DFT results

Formula	Space group	experiment	Functional	Result
cubic YbPtCu4	F-43m	-	r2SCAN	volumetric mass density 12.21 g/cm3; energy above the convex hull of competing phases 51 meV atom⁻¹; cohesive energy 4.24 eV per atom; DOS(EF) 0.52 per eV per atom
W3Sb2O12	P-3m1	-	r2SCAN	volumetric mass density 5.41 g/cm3; cohesive energy 5.72 eV per atom
orthorhombic BaCoO2	Cmmm	-	r²SCAN+U	volumetric mass density 6.13 g/cm3; energy above the convex hull of competing phases 94 meV atom⁻¹
B2 ScRu	Pm-3m	density 7.4 g/cm³ (B2)	r2SCAN	volumetric mass density 7.45 g/cm3; energy above the convex hull of competing phases -34 meV atom⁻¹; cohesive energy 5.72 eV per atom; DOS(EF) 0.76 per eV per atom
tetragonal CsTa4Ni20Cu4Te4	P4/mmm	-	r²SCAN+rVV10	volumetric mass density 8.94 g/cm3; cohesive energy 5.05 eV per atom; DOS(EF) 0.338 per eV per atom
hexagonal Li4MgN2	P6_3mc	-	r2SCAN	volumetric mass density 2.06 g/cm3; energy above the convex hull of competing phases 19 meV atom⁻¹; cohesive energy 3.08 eV per atom
rhombohedral RaYZn7Sc15O32	R3m	-	r²SCANh	volumetric mass density 4.69 g/cm3
monoclinic Cd2Si2SbAs3	Pc	-	r²SCAN+rVV10	volumetric mass density 5.18 g/cm3; energy above the convex hull of competing phases 40 meV atom⁻¹; cohesive energy 3.15 eV per atom
orthorhombic-I zirconium dioxide	-	ZrO2 (monoclinic, P21/c): cohesive energy 7.562 eV per atom (0 K); ZrO2 (phase not stated): density 5.89 g/cm³	r2SCAN	volumetric mass density 5.77 g/cm3; energy above the convex hull of competing phases 9 meV atom⁻¹; cohesive energy 7.52 eV per atom
orthorhombic Ga3PSe3	Cmc2_1	-	r²SCAN+rVV10	volumetric mass density 4.89 g/cm3; cohesive energy 3.59 eV per atom
orthorhombic Zr2IrAu2In	Amm2	-	LDA	volumetric mass density 13.52 g/cm3; energy above the convex hull of competing phases 101 meV atom⁻¹; DOS(EF) 0.55 per eV per atom
rhombohedral BiGaO3	R-3	-	vdW-DF3-opt2	volumetric mass density 7.51 g/cm3; energy above the convex hull of competing phases 81 meV atom⁻¹